{"compound": "Sc3AuZn2", "space_group": "No. 164", "method": "DFT (r2SCAN)", "mean atomic volume [Å3/atom]": 18.8}